{"formula": "Ag₂SiO₃", "sg": "P2₁2₁2₁", "case": "+1.6% uniaxial strain parallel to [010]", "xc": "PBEsol", "calculated minimum direct energy gap [eV]": 0.638}
{"formula": "C6Cl4Te6Ru2", "sg": "C2/m", "case": "at 2 GPa", "xc": "HSE06", "calculated minimum direct energy gap [eV]": 1.834, "hole conductivity effective mass (directional harmonic mean) [m_e]": 1.222}
{"formula": "Ge3ZnS4", "sg": "R-3m", "case": "on the lattice of Sn3ZnS4", "xc": "LDA", "calculated minimum direct energy gap [eV]": 0.547}
{"formula": "Sc2Si4O11", "sg": "P-1", "xc": "HSE06+D3(BJ)", "calculated minimum direct energy gap [eV]": 5.996}
{"formula": "Si2CO6", "sg": "C2", "case": "+1.5% biaxial strain in the (001) plane", "xc": "r²SCAN+D3(BJ)", "calculated minimum direct energy gap [eV]": 7.213}
{"formula": "PbPtTi", "sg": "F4̄3m", "case": "fixed HfPtPb cell", "xc": "LDA", "calculated minimum direct energy gap [eV]": 1.264}
{"formula": "Pb₂SrBaS₄", "sg": "P2/m", "xc": "r2SCAN", "calculated minimum direct energy gap [eV]": 2.087}
{"formula": "Pb₅GeO₈", "sg": "P1̄", "xc": "PBE0", "calculated minimum direct energy gap [eV]": 4.146, "median energy of optical excitations [eV]": 7.291}
{"formula": "SnCoMnTi", "sg": "F4̄3m", "xc": "HSE06", "calculated minimum direct energy gap [eV]": 1.360, "polycrystalline shear modulus in the Voigt-Reuss-Hill approximation [GPa]": 133.2, "aggregate Young's modulus Y (VRH) [GPa]": 327.3, "stiffness matrix element C11 [GPa]": 368.4, "stiffness matrix element C12 [GPa]": 117.3, "stiffness matrix element C44 [GPa]": 138.5}
{"formula": "Al₂Ga₅InP₂As₆", "sg": "Fmm2", "case": "(001) in-plane biaxial strain of -4.5%", "xc": "PBEsol", "calculated minimum direct energy gap [eV]": 0.871}
{"formula": "NbAg₃Se₂Te₂", "sg": "Fmm2", "case": "fixed K₃NbSe₂Te₂ cell", "xc": "HSE06", "calculated minimum direct energy gap [eV]": 1.993, "hole conductivity effective mass (directional harmonic mean) [m_e]": 0.703}
{"formula": "AlInSe₂", "sg": "I4̄2d", "xc": "PBEsol0", "calculated minimum direct energy gap [eV]": 2.881}
{"formula": "Hg₄P₆N₁₂O", "sg": "I4̄3m", "xc": "PBEsol", "calculated minimum direct energy gap [eV]": 1.173}
{"formula": "C₁₄H₁₆N₂Se₆", "sg": "P1̄", "case": "4 GPa", "xc": "HSE06+D3(BJ)", "calculated minimum direct energy gap [eV]": 1.619, "hole conductivity effective mass (directional harmonic mean) [m_e]": 1.587}
{"formula": "HgPbSSe", "sg": "P3m1", "xc": "GW (G0W0@HSE06)", "calculated minimum direct energy gap [eV]": 1.559}
{"formula": "Zr₂La₂O₇", "sg": "Fd3̄m", "case": "(001) in-plane biaxial strain of +1%", "xc": "LDA", "calculated minimum direct energy gap [eV]": 3.909}
{"formula": "GaHg₂AgSe₃S", "sg": "Cm", "xc": "evGW0@r²SCAN", "calculated minimum direct energy gap [eV]": 0.469}
{"formula": "C₂H₆N₄O₂", "sg": "P2₁/c", "xc": "r²SCAN+rVV10", "calculated minimum direct energy gap [eV]": 3.161}
{"formula": "C9H7As3", "sg": "P-1", "xc": "HSE06+D3(BJ)", "calculated minimum direct energy gap [eV]": 1.350}
{"formula": "double perovskite Sr2AlTaO6", "sg": "Fm-3m", "case": "+1.5% biaxial strain in the (110) plane, other dimensions held", "xc": "r2SCAN", "calculated minimum direct energy gap [eV]": 3.997}
{"formula": "C₁₀H₈FNO₂S", "sg": "P1̄", "xc": "LDA", "calculated minimum direct energy gap [eV]": 4.112}
{"formula": "Cd₃Mg₃S₄Se₂", "sg": "P3m1", "case": "(0001) in-plane biaxial strain of -3%", "xc": "M08-HX", "calculated minimum direct energy gap [eV]": 4.399}
{"formula": "SnLa₂SrO₆", "sg": "R3", "xc": "QSGW", "calculated minimum direct energy gap [eV]": 6.680}
{"formula": "PbZrN2", "sg": "R-3m", "case": "on the lattice of CaZrN2", "xc": "PBEsol", "remark": "doubtful: the gap is so narrow that the bands may be crossed or inverted", "calculated minimum direct energy gap [eV]": 0.957}
{"formula": "C₉H₁₁ClN₂O", "sg": "P1̄", "case": "1 GPa", "xc": "optB88-vdW", "calculated minimum direct energy gap [eV]": 2.803}
{"formula": "SnCaC₂O₆", "sg": "R3̄", "xc": "LDA", "calculated minimum direct energy gap [eV]": 3.496}
{"formula": "SrCsP", "sg": "P4/nmm", "xc": "HSE06", "calculated minimum direct energy gap [eV]": 2.055, "polycrystalline shear modulus in the Voigt-Reuss-Hill approximation [GPa]": 9.09, "aggregate Young's modulus Y (VRH) [GPa]": 23.76, "stiffness matrix element C11 [GPa]": 41.00, "stiffness matrix element C12 [GPa]": 6.17, "stiffness matrix element C13 [GPa]": 13.91}
{"formula": "chalcopyrite AlCuS₂", "experiment": "band gap 3.49 eV (chalcopyrite)", "xc": "LC-ωPBE", "calculated minimum direct energy gap [eV]": 7.974}
{"formula": "C₄H₈N₂O₃", "sg": "P2₁", "case": "3 GPa", "xc": "DD-r²SCANH", "calculated minimum direct energy gap [eV]": 8.283}
{"formula": "MgPbZn4Te6", "sg": "P3m1", "xc": "DD-r²SCANH", "calculated minimum direct energy gap [eV]": 1.951}
{"formula": "Sc2VAsO8", "sg": "Amm2", "case": "+0.75% biaxial strain in the (001) plane", "xc": "HSE06", "calculated minimum direct energy gap [eV]": 4.982, "median energy of optical excitations [eV]": 9.657, "E_strain [meV per atom]": 0.766, "average in-plane stress (σxx + σyy)/2 (tensile > 0) [GPa]": 1.427}
{"formula": "YLiBr₄", "sg": "P2/m", "case": "+2% uniaxial strain parallel to [010]", "xc": "HSEsol", "calculated minimum direct energy gap [eV]": 4.275}